Calculated properties

Task: estimate the DFT (r2SCAN) result for orthorhombic Zn5Ir6Al in Immm, no. 71 (uniaxial strain ε = -1% along [100]).
Answer: lattice constant a 4.197 Å, lattice constant b 6.042 Å, lattice constant c 12.73 Å, density 15.51 g/cm³, mean distance to the nearest neighbour 2.582 Å and shortest distance from Ir to its first shell of neighbours 2.573 Å

Q: What does hybrid DFT (HSE06) give for cubic Pd3Se4 in Fd-3m, no. 227?
A: The volume is 20.7 Å³ per atom.

Q: What does DFT-PBEsol give for orthorhombic Zr2TiCo2Si3 in Cmc2_1, no. 36 (+2% (001) biaxial strain, out-of-plane dimension fixed)?
A: The density of states within about 0.4 eV of the Fermi level is 0.806 states/eV per atom, the energy relative to the unstrained cell is 14.41 meV/atom and the mean in-plane stress, positive in tension is 7.593 GPa.

Task: estimate the TM result for tetragonal Au2CoSn in P4/mmm, no. 123 (remark: doubtful: it relaxed to a cell whose proportions differ from the given one's by over 8%).
Answer: energy of formation 0.13 eV per atom